DFT results

We ran HSE06+D3 on a sheet of I2 Mg2 Se1 [No. 166] (3-layer stack) and found that its calculated E_g^dir is 3.925 eV.
When Al8 Au2 Ca1 Cu2 [No. 12] is calculated with GGA-PBEsol (remark: doubtful: the cell and its end members may not have kept one structure), the mixing enthalpy with respect to I4/mmm CaCu4Al8 and I4/mmm CaAu4Al8 is -18.61 meV per atom.
When Ru substituting for Ir in IrGe4 [P3121] (1 in 6) is calculated with GGA-PBEsol, the substitution energy is 0.4 eV.
When a (10-10) film of Mg2Co3Ga (about 8 Å thick (on the ordered crystal's own axes)) is calculated with r²SCAN, the density of states N(E) averaged over approximately E_F ± 0.2 eV is 0.518 states/eV per atom, the spin polarisation of the electronic states near the Fermi level is -15.62 % and the maximum site-projected spin moment is 1.753 μB.
We ran r²SCAN on ordered Hf4.5Ti0.5In [No. 123] and found that its density of states N(E) averaged over approximately E_F ± 0.4 eV is 0.988 states/eV per atom.
We ran HSE on Zn3S2Se [I-4m2] and found that its calculated largest gap near E_F is 2.844 eV and its calculated occupied-unoccupied gap is 2.844 eV.
We ran optB88-vdW on a F1 H4 Na5(100) slab [No. 12] (9.7 Å thick layer) and found that its electron affinity (EA) is 1.9 eV.
We ran HSE on a neutral Pd vacancy in ZrPd2 [I4/mmm] (27-atom cell) and found that its density of states N(E) averaged over approximately E_F ± 0.4 eV is 0.436 states/eV per atom.
When the (101) surface of Ca5Mg4Y [P4/mmm] (15.2 Å film) is calculated with HSE12s, the work function Φ is 3.1 eV.
When a Cl4 Hg1 K2(010) slab [No. 12] (8.3 Å thick layer) is calculated with HSE, the calculated E_g^dir is 4.409 eV.
When Ba1 O3 Sb1 [No. 12] is calculated with GGA-PBEsol, the mean atomic volume is 15 Å³ per atom.
We ran HSE on a neutral Al-on-Sb antisite (next to 4 Ga) in Ga3AlAs2Sb2 [Pm] (32-atom cell, from the pure elements) (remark: doubtful: it includes the strain energy of another functional's geometry) and found that its formation enthalpy is 2.0 eV.